DFT results

Q: What does r²SCAN give for an O atom (bonded to 2 In and 1 Ga; 3.00 Å from the defect) at interstitial H (charge -1; as H on metal; nearest metals Ga at 1.6 Å, In at 2.5 Å, In at 2.8 Å, In at 3.0 Å and Ga at 3.2 Å) in amorphous In-Ga-O with In:Ga = 2:1 (remark: not checked against measurements; a learned potential made the glass; usually not the lowest form at this charge; without the cell's charged background, about 0.2 eV higher per unit of positive charge; with the core hole its sign may differ)?
A: The O 1s XPS binding energy shift (initial-state approximation) referenced to the mean of all O sites in the defect-free film is -0.14 eV and the O 1s BE shift (initial state only, same atom, defective minus pristine) is 0.07 eV.

Q: What does r²SCAN give for an O atom (bonded to 2 Ga and 1 Zn; 3.36 Å from the defect) at interstitial H (charge -1; as a hydroxyl; nearest metals Ga at 2.5 Å, Zn at 2.5 Å, Zn at 2.6 Å, Ga at 2.7 Å and In at 2.9 Å) in amorphous phase of In-Ga-Zn-O with 1:3:2 cation stoichiometry (remark: not checked against measurements; a learned potential made the glass; metals trap two of the electrons, and in HSE06 such forms are almost never as stable as charge +1; includes a lasting rearrangement of the glass; without the cell's charged background, about 0.2 eV higher per unit of positive charge; with the core hole its sign may differ)?
A: The O 1s XPS binding energy shift (initial-state approximation) referenced to the mean of all O sites in the defect-free film is -0.02 eV and the O 1s BE shift (initial state only, same atom, defective minus pristine) is -0.86 eV.